- Heusler Pd₂MnSn: r2SCAN electron occupation of the 5p subshell per tin atom 3.0, normalized first moment of the occupied Sn 5p projected density of states about EF -3.84 eV